{"formula": "MgCd₂Co₃O₆", "sg": "P3m1, No. 156", "xc": "MACE-MPA-0 (machine-learned potential)", "bulk elastic modulus [GPa]": 118}
{"formula": "Ag₂HgSiTe₄", "sg": "I4̄2m, No. 121", "xc": "r2SCAN", "bulk elastic modulus [GPa]": 44}
{"formula": "CuAu-I ordered InGaAs₂", "sg": "P4̄m2, No. 115", "xc": "PBEsol", "bulk elastic modulus [GPa]": 61}
{"formula": "Nb₃MoN₄", "sg": "P6̄m2, No. 187", "xc": "PET-OMat-S (machine-learned potential)", "bulk elastic modulus [GPa]": 322}
{"formula": "Na", "sg": "I4/mmm, No. 139", "xc": "WC", "bulk elastic modulus [GPa]": 9, "expt.": "Na (bcc, Im-3m): bulk modulus = 6.967 GPa (298 K, annealed)"}
{"formula": "rock-salt VN", "sg": "Fm3̄m, No. 225", "xc": "PBE", "bulk elastic modulus [GPa]": 313, "expt.": "VN (B1, Fm-3m): bulk modulus = 268 GPa (film on MgO substrate, may not reflect bulk value)"}
{"formula": "SnGe2Se3", "sg": "P3m1", "xc": "PET-MAD-S 1.6 (machine-learned potential)", "remark": "doubtful: it relaxed to a cell whose proportions differ from the given one's by over 8%", "bulk elastic modulus [GPa]": 28}
{"formula": "Ti₄AlGeC₂", "sg": "P6̄m2, No. 187", "xc": "PET-OMat-S (machine-learned potential)", "bulk elastic modulus [GPa]": 144}
{"formula": "In₄TeSe₂S", "sg": "P3m1, No. 156", "xc": "SevenNet-l3i5+D3(BJ) (machine-learned potential)", "bulk elastic modulus [GPa]": 29}
{"formula": "Hg₃S₂Te", "sg": "P3m1, No. 156", "xc": "r2SCAN", "bulk elastic modulus [GPa]": 50}
{"formula": "Sc₃GaC", "sg": "Pm3̄m, No. 221", "xc": "RPBE", "bulk elastic modulus [GPa]": 94}
{"formula": "Hg₆SeS₂Te₃", "sg": "P31m, No. 157", "xc": "PBEsol", "bulk elastic modulus [GPa]": 47}
{"formula": "zinc-blende GaSb", "sg": "F-43m", "xc": "PBEsol", "bulk elastic modulus [GPa]": 50, "expt.": "bulk modulus = 56 GPa (zincblende)"}
{"formula": "Al₆SbAs₅", "sg": "P3m1, No. 156", "xc": "LDA", "bulk elastic modulus [GPa]": 71}
{"formula": "rutile HfO₂", "xc": "PBE", "bulk elastic modulus [GPa]": 213, "expt.": "HfO2 (PbCl2 type, Pnma): bulk modulus = 340 GPa"}
{"formula": "CoPtNi₆", "sg": "Pmm2, No. 25", "xc": "PET-OMat-S (machine-learned potential)", "bulk elastic modulus [GPa]": 203}